First-principles data

BaRh2Si2 (space group P21/c)
functional: r²SCAN
net magnetic moment: 0.00 μB per atom

Hg3Bi2P4 (space group F222)
functional: r2SCAN+rVV10
net magnetic moment: 0.00 μB per atom

trigonal AlF6LiYb (space group P-31c, no. 163)
functional: r²SCAN
net magnetic moment: 0.00 μB per atom

tetragonal AgAs2Mn5 (space group P4/nmm, no. 129)
functional: r2SCAN+rVV10
net magnetic moment: 0.41 μB per atom

triclinic Ba2C3CaY2 (space group P-1, no. 2)
functional: r²SCAN
net magnetic moment: 0.00 μB per atom

monoclinic GeO6Zr2 (space group P2/c, no. 13)
functional: r²SCAN
net magnetic moment: 0.00 μB per atom

tetragonal Al2HfN3 (space group P42/mmc, no. 131)
functional: r²SCAN
net magnetic moment: 0.00 μB per atom

KNaTiF6 (space group Pna21)
functional: r2SCAN+rVV10
net magnetic moment: 0.00 μB per atom

rhombohedral Mg4O5V (space group R-3m, no. 166)
functional: r2SCAN+U
net magnetic moment: 0.00 μB per atom

monoclinic Bi4CaFr4Sr3 (space group Pm, no. 6)
functional: r2SCAN+rVV10
net magnetic moment: 0.00 μB per atom

Ag2GaBO4 (space group P1)
functional: r²SCAN
net magnetic moment: 0.00 μB per atom

monoclinic Au5S4Sb (space group P21, no. 4)
functional: r2SCAN+rVV10
net magnetic moment: 0.00 μB per atom

monoclinic Ba8In6O17 (space group C2/m, no. 12)
functional: r²SCAN
net magnetic moment: 0.00 μB per atom

rhombohedral BeF23H6Li6O3V3 (space group R3, no. 146)
functional: HSE06
net magnetic moment: 0.00 μB per atom

orthorhombic Ga7Ge2 (space group Fmm2, no. 42)
functional: r²SCAN
net magnetic moment: 0.00 μB per atom

rhombohedral N3PtTi4 (space group R-3m, no. 166)
functional: r²SCAN
net magnetic moment: 0.00 μB per atom

orthorhombic AlN5Sr3W (space group Cmcm, no. 63)
functional: r²SCAN
net magnetic moment: 0.00 μB per atom

SrNi4CuSi3 (space group Cmcm)
functional: r²SCAN
net magnetic moment: 0.00 μB per atom

triclinic CrNbO7Y (space group P-1, no. 2)
functional: r2SCAN+rVV10
net magnetic moment: 0.00 μB per atom

monoclinic HfNi3O5 (space group Pc, no. 7)
functional: r2SCAN+U
net magnetic moment: 0.00 μB per atom

rhombohedral BaIn2O6Ru (space group R3, no. 146)
functional: r²SCAN
remark: the magnetic order is undecided
net magnetic moment: 0.04 μB per atom

tetragonal AgAs4Ge2Tl (space group I-4, no. 82)
functional: r2SCAN+rVV10
net magnetic moment: 0.00 μB per atom

tetragonal Bi2MnZr4 (space group I4/mcm, no. 140)
functional: r²SCAN
net magnetic moment: 0.00 μB per atom

orthorhombic Al2CuN4P (space group Pnma, no. 62)
functional: r²SCAN
net magnetic moment: 0.00 μB per atom